Simulation summary

(117) orthorhombic CrFe4 surface (No. 69)
functional: DFT-r2SCAN
specific surface energy: 2.7 J/m²

(210) monoclinic CsK(ClO4)2 surface (No. 11)
functional: DFT-r2SCAN
specific surface energy: 0.1 J/m²

(210) beta-pyrochlore CsW2O6 surface
functional: DFT-r2SCAN
specific surface energy: 0.6 J/m²

PbBi4S7 (Cm), (010) surface
functional: r2SCAN+rVV10
specific surface energy: 0.6 J/m²

(001) orthorhombic VW4Mo4 surface (No. 69)
functional: DFT-r2SCAN
specific surface energy: 3.1 J/m²

V6MnGa (R-3m), (01-18) surface
functional: DFT-r2SCAN
specific surface energy: 2.4 J/m²

(0001) rhombohedral Pt3Se4 surface (No. 166)
functional: r2SCAN+rVV10
specific surface energy: 0.3 J/m²

(01-18) rhombohedral CdInAsTe surface (No. 160)
functional: DFT-r2SCAN
specific surface energy: 0.4 J/m²

(11-23) rhombohedral LuBiO3 surface (No. 161)
functional: DFT-r2SCAN
specific surface energy: 1.0 J/m²

(110) wurtzite-derived Mg2PN3 surface
functional: DFT-r2SCAN
specific surface energy: 1.9 J/m²

(10-1) monoclinic YSb3Se6 surface (No. 11)
functional: r2SCAN+rVV10
specific surface energy: 0.3 J/m²

Na2Sn2Se3 (P21/c), (100) surface
functional: r2SCAN+rVV10
specific surface energy: 0.3 J/m²

(11-20) rhombohedral Sn15SiS32 surface (No. 166)
functional: DFT-r2SCAN
specific surface energy: 0.4 J/m²

LiGe3SbTe5 (R3m), (0001) surface
functional: r2SCAN+rVV10
specific surface energy: 0.4 J/m²

(20-1) monoclinic BaZnIn surface (No. 12)
functional: DFT-r2SCAN
specific surface energy: 0.4 J/m²

Ca3As4 (Fdd2), (101) surface
functional: r2SCAN+rVV10
specific surface energy: 0.7 J/m²

(0001) trigonal CaHf2N3 surface (No. 164)
functional: DFT-r2SCAN
specific surface energy: 1.7 J/m²

(21-30) B4 MgSe surface
functional: r2SCAN+rVV10
specific surface energy: 0.6 J/m²

(101) orthorhombic SrSc2S4 surface (No. 62)
functional: DFT-r2SCAN
specific surface energy: 0.8 J/m²

(100) monoclinic RbAlI3 surface (No. 14)
functional: r2SCAN+rVV10
specific surface energy: 0.1 J/m²

(301) tetragonal NaGaTe2 surface (No. 140)
functional: r2SCAN+rVV10
specific surface energy: 0.4 J/m²

(111) tetragonal LiSr2Ga7 surface (No. 115)
functional: DFT-r2SCAN
specific surface energy: 0.8 J/m²

(112) tetragonal TbTi2Ga4 surface (No. 139)
functional: DFT-r2SCAN
specific surface energy: 1.5 J/m²

(210) tetragonal NbMo2O6 surface (No. 136)
functional: DFT-PBEsol
specific surface energy: 1.4 J/m²

(01-1) triclinic FeSi8As7S8 surface (No. 1)
functional: r2SCAN+rVV10
specific surface energy: 0.2 J/m²

(102) orthorhombic HfTi3N2 surface (No. 38)
functional: DFT-r2SCAN
specific surface energy: 2.4 J/m²

(001) monoclinic Cd3Ga2Te6 surface (No. 5)
functional: r2SCAN+rVV10
specific surface energy: 0.4 J/m²

CdTiNb2O8 (P2), (120) surface
functional: DFT-r2SCAN
specific surface energy: 1.0 J/m²

(120) orthorhombic BaNi2Al3 surface (No. 63), spin polarisation off
functional: DFT-r2SCAN
specific surface energy: 1.1 J/m²

(10-14) ζ-Ta4C3 surface
functional: DFT-r2SCAN
specific surface energy: 2.7 J/m²

(001) orthorhombic Sr3AlAs3 surface (No. 64)
functional: DFT-r2SCAN
specific surface energy: 0.5 J/m²

(111) monoclinic Cu2CdSiTe3S surface (No. 8)
functional: r2SCAN+rVV10
specific surface energy: 0.5 J/m²